DFT results

According to PBEsol (partly with r²SCAN force constants) + T-matrix, substitutional Ga on the C site in 4H-CSi (4H, C(h) site, charge state +1, 2 unpaired electrons) (remark: not checked against measurements; the defect's scattering is probably a little low; a charged defect's resonance can depend on the cell's size; leaves out scattering by the defect's spin or reorientation; from a small supercell, whose images affect the defect strongly; sensitive to a small gap between the defect's levels) has a lowest phonon scattering resonance frequency (sharp or broad) from phase-shift analysis of 3.8 THz.